Calculated properties

Compound & Symmetry & System & Method & Remark & Result \\
\hline
Co1 Mn1 Si3 & P-4c2 & - & r2SCAN & - & cell volume per atom 11.8 Å³/atom \\
Mn1 Mo1 Sb2 & P21/m & - & the RPA on formation and cohesion (on r2SCAN's orbitals) & from α-Mn & RPA formation energy -0.08 eV atom⁻¹ \\
FeRu2P3 & Pnma & double counting: fixed, bands: r2scan, kelvin: 600 & r2SCAN+DMFT at 600 K with a fixed double counting, paramagnetic & - & gap in the paramagnetic DMFT spectral function 0.0 eV; DMFT mass renormalization 1.50; linear specific-heat coefficient γ (DMFT, per f.u.) 16.7 mJ/(mol K²); largest persistent on-site moment along one axis in the paramagnetic DMFT solution 0.45 μB; maximum DMFT instantaneous local moment √⟨m_z²⟩ 1.68 μB \\
NiCr2ZrO6 & P2/c & - & r2SCAN+U+rVV10 & - & ρ_calc 5.83 g/cm3; energy above the convex hull of competing phases 43 meV/atom \\
Sb2Te2S & R-3m & - & r2SCAN+rVV10 & - & bulk modulus 32 GPa \\
Ag1 Ru1 V2 & P4/nmm & - & r2SCAN & - & ρ_calc 8.77 g/cm3; energy above the convex hull of competing phases 190 meV/atom; cohesive energy E_c 4.72 eV atom⁻¹; N(E_F) 0.58 per eV per atom \\
Ba4 Fe2 O16 Si3 Zn3 & P1 & - & r2SCAN & - & highest magnetic moment on any atom 3.49 μB; saturation magnetic polarisation J_s 0.00 T; E(lowest non-FM order) − E(FM) -325 meV per magnetic atom \\
Ti1 Tl2 & P-3m1 & - & optB86b-vdW & - & cell volume per atom 23.1 Å³/atom \\
Bi1 O6 Sc3 & Pbcm & - & r2SCAN+rVV10 & - & ρ_calc 5.78 g/cm3; energy above the convex hull of competing phases 29 meV/atom; cohesive energy E_c 6.47 eV atom⁻¹ \\
In2 O5 Ta2 & C2/m & - & r2SCAN & - & net spin moment 0.00 μB/atom \\
Mn1 O6 Re2 & P-31m & - & r2SCAN & - & ρ_calc 9.79 g/cm3; cohesive energy E_c 5.70 eV atom⁻¹; N(E_F) 0.009 per eV per atom \\
Ti2FeCo2Sb3 & P3m1 & - & r2SCAN & - & rigidity modulus 58 GPa; modulus of elasticity in tension 148 GPa \\
VI3 (vanadium(III) iodide) & P63/mcm & - & r2SCAN+U+rVV10 & not an altermagnet & current spin polarization along the optimal direction 0.00 %; maximum altermagnetic spin splitting 0.00 eV; mean altermagnetic band splitting 0.000 eV \\
Cl6 Hg1 Re1 & P-31c & - & r2SCAN+rVV10 & - & rigidity modulus 7 GPa; modulus of elasticity in tension 18 GPa \\
SrIF & P4/nmm & (001) surface & r2SCAN+rVV10 & - & ionization potential (IP) 7.03 eV \\
Pt1 Te5 Ti1 Y1 & P21/m & - & r2SCAN+rVV10 & the magnetic order is undecided & highest magnetic moment on any atom 1.14 μB; saturation magnetic polarisation J_s 0.05 T; spin polarization ratio at the Fermi energy (absolute value) 46 %; E(lowest non-FM order) − E(FM) 0.0 meV per magnetic atom \\
2H-niobium(IV) sulfide & - & (0001) surface plane & r2SCAN+rVV10 & - & surface energy γ 0.19 J/m² \\
Cu1 Sn1 Ti2 & Cmmm & - & r2SCAN & - & ρ_calc 6.89 g/cm3; energy above the convex hull of competing phases 149 meV/atom; cohesive energy E_c 4.30 eV atom⁻¹; N(E_F) 0.73 per eV per atom \\
Cu1 Mn2 S3 & Ibam & - & HSE06 & - & computed band-gap energy 1.44 eV \\
Bi2 Co2 Pd1 & I4/mmm & - & r2SCAN & - & ρ_calc 11.21 g/cm3; energy above the convex hull of competing phases 398 meV/atom; cohesive energy E_c 3.35 eV atom⁻¹; N(E_F) 0.56 per eV per atom \\
F7 Ir1 Te1 & Cmmm & - & r2SCAN+rVV10 & - & ρ_calc 5.54 g/cm3; energy above the convex hull of competing phases 282 meV/atom; cohesive energy E_c 3.49 eV atom⁻¹ \\
Cr2 Te4 Zn1 & Fd-3m & - & r2SCAN & - & computed band-gap energy 0.00 eV \\
Ir2 Mo1 O6 & P42/mnm & - & r2SCAN & - & cell volume per atom 10.9 Å³/atom \\
MnGe2 & I4/mcm & - & r2SCAN & - & highest magnetic moment on any atom 2.69 μB; saturation magnetic polarisation J_s 0.00 T; spin polarization ratio at the Fermi energy (absolute value) 0.00 %; E(lowest non-FM order) − E(FM) -18 meV per magnetic atom \\